Crystal & System & Theory & Remark & Quadrupole coupling C_Q of ⁷¹Ga [MHz] \\
\hline
non-crystalline InGaZnO4 formed by cooling at 270 kelvin per picosecond & Ga atom (bonded to 4 O; 2.78 Å from the defect) at an O vacancy (charge 0; the missing O was bonded to 3 In and 1 Ga; nearest metals In at 1.5 Å, In at 2.1 Å, In at 2.4 Å, Ga at 2.8 Å and In at 3.7 Å) & HSE06 on r²SCAN geometries & such values missed their lab check; a learned potential made the glass & 26.4 \\